DFT results

crystal  symmetry  functional  calculated band-gap energy [eV]
trigonal Fe3Co4Pd3  P3m1  HSE06  0.00